We ran DFT (r2SCAN) on a Zn atom (bonded to 4 O; to 5 O without the defect; 2.11 Å from the defect) at interstitial H (charge -1; as a hydroxyl; nearest metals Zn at 2.1 Å, Zn at 2.3 Å, Ga at 2.3 Å, In at 2.7 Å and In at 3.0 Å) in amorphous 2:1:1 indium-gallium-zinc oxide (remark: not checked against measurements; a learned potential made the glass; it may ionize in a larger cell; metals trap two of the electrons, and in HSE06 such forms are almost never as stable as charge +1; without the cell's charged background, about 0.2 eV higher per unit of positive charge; with the core hole its sign may differ) and found that its initial-state Zn 1s binding-energy shift (relative to its element's mean in the defect-free film) is 0.20 eV and its initial-state Zn 1s binding-energy shift (relative to the same atom without the defect) is 0.49 eV.